formula & symmetry & system & functional & result \\
\hline
Co₂PtNi₃ & P3m1, no. 156 & -3.6% (0001) biaxial strain & WC & calculated band gap 0.00 eV \\
Y2Ir6Al3B & P-6m2 & - & r2SCAN & volume 16.1 Å³/atom \\